Calculated properties

We ran HSE06 on r2SCAN geometries on F interstitial at the Ga-core 30° Shockley partial dislocation in As1 Ga1 (No. 216) (Burgers vector 1/6⟨112⟩, line along ⟨110⟩, glide plane (111), core structure: glide set, with its core atoms paired along the line, one defect per 16.0 Å of line) (remark: the same calculation in r2SCAN missed its lab check in Si; includes the potential of a charged line, which depends on the cell) and found that its segregation energy from the bulk (charge state -1) to the dislocation core (charge state +1), Fermi level at mid-gap, sign chosen so that positive means attraction is 1.75 eV.

When interstitial boron at the basal 90° Shockley partial with an silicon core in C1 Si1 (No. 186) (4H polytype, Burgers vector 1/3⟨1-100⟩, line along ⟨11-20⟩, glide plane (0001), core structure: glide set, with the single-period reconstruction, one defect per 12.3 Å of line) is calculated with dielectric-dependent r2SCAN hybrid on r2SCAN geometries (remark: the same calculation in r2SCAN missed its lab check in Si), the defect–dislocation binding energy for q = +1, positive for attraction is 3.16 eV.

When interstitial Hf at the Lomer edge dislocation in Si (Fd-3m) (Burgers vector 1/2⟨110⟩, line along ⟨110⟩, glide plane (001), core structure: 5/7 ring, one defect per 15.4 Å of line) is calculated with r2SCAN meta-GGA (remark: this method missed its lab check; may be much too strong, as the cell's other dislocations add to the shear; the crystal between the cell's cores is strongly sheared), the segregation energy from the bulk (charge state +1) to the dislocation core (charge state 0), Fermi level at mid-gap, sign chosen so that positive means attraction is 1.65 eV, the defect–dislocation binding energy for q = +1, positive for attraction is 1.40 eV and the defect–dislocation binding energy for q = 0, positive for attraction is 1.89 eV.

We ran r2SCAN meta-GGA on B on Ga's site at the Sb core of the 90° Shockley partial in GaSb (F-43m) (Burgers vector 1/6⟨112⟩, line along ⟨110⟩, glide plane (111), core structure: glide set, with the double-period reconstruction, one defect per 17.3 Å of line) (remark: this method missed its lab check in Si) and found that its defect–dislocation binding energy for q = 0, positive for attraction is 0.34 eV.